## Sc6N5 in C2/m, monoclinic, neutral N vacancy (site 2 of 3), 33-atom supercell, Sc-rich conditions
MACE-MPA-0 (machine-learned potential) results
E_f: 0.24 eV

## MoPd2Au2 in P-3m1, (10-10) surface, 9.7 Å film
HSE results
theoretical band gap: 0.00 eV

## ZrPd2Cu in Pmmn, orthorhombic, (1 0 0)-oriented surface, 9.1-Å-thick slab
GGA-PBEsol results
surface energy γ: 1.79 J m⁻²

## rhombohedral BiAlO3
B3PW91 results
theoretical largest E_g near the Fermi energy: 4.569 eV
theoretical energy of the lowest unoccupied state relative to the highest occupied state: 4.569 eV

## Na2H4BO4Cl in P4/nmm, tetragonal, Te on the Cl site, 1 in every 4 substituted
GGA-PBEsol results
M_tot per cell: 1 μB
maximum site-projected spin moment: 0.332 μB

## Zr4CuP in P4/mcc, S substituting for P, 1 in 4
r²SCAN+SOC results
average DOS within approximately ±0.4 eV of the Fermi level: 0.811 states/eV per atom

## LaPdCuSn2 in P2_1/m, monoclinic, (1 0 0)-oriented surface, 9.1-Å-thick slab
r²SCAN results
average DOS within approximately ±0.2 eV of the Fermi level: 0.604 states/eV per atom

## Ag2HgGeSe4 in I-42m, tetragonal, (1 0 0)-oriented surface, 11.8-Å-thick slab
SevenNet-0 (machine-learned potential) results
surface energy γ: 0.26 J m⁻²